β-Si3N4(0001) with 6.0 NH2 and 6.0 NH per nm², N atom (in Cl5H5HfN3Si2; bonded to H, Si and Hf) of the adsorbed product of the step Hf-N-H* + Si2Cl6 → Hf-N-Si(SiCl3)Cl2* + HCl (earlier: HfCl4 binds at N-H and loses Cl as HCl, then NH3 replaces the grafted group's Cl with NH2, releasing HCl (three times); SiCl3 = trichlorosilyl), coverage 0.67 per nm²
functional: HSE06 ΔSCF on r2SCAN+rVV10 geometries
remark: its lab check passed, but had no case like this; the product may have lower forms
N 1s core ionization energy (relative to the vacuum level of the surface with no adsorbate, calibrated using one experimental peak): 400.19 eV
N 1s BE shift from the substrate signal: -0.25 eV

aminated m-HfO<sub>2</sub>(001) (3.8 μ-NH<sub>2</sub> nm⁻², 3.8 μ-OH nm⁻²), surface N atom (bonded to 2 H and Hf, and to N of the adsorbate; 1.1 Å above the adsorbate-free surface's top heavy atom) beside reacted NF3 (split into F2N (on N) and F (on Hf)), at a coverage of 0.95/nm²
functional: HSE06 ΔSCF on r2SCAN+rVV10 geometries
remark: its lab check passed, but had no case like this; the surface is metastable, as it has a lower form; other products may be lower
N 1s core ionization energy (relative to the vacuum level of the surface with no adsorbate, calibrated using one experimental peak): 406.25 eV